Simulation summary

Ta8Co (space group I4/mmm, No. 139) was studied in EAM (force field) (remark: without LO-TO splitting), where its maximum zone-center phonon frequency (no LO-TO splitting) equals 165 1/cm.
Fe3Co3Ga2 (space group Pmmm) was studied in MACE-MPA-0 (machine-learned potential), where its formation energy per atom equals -0.15 eV atom⁻¹.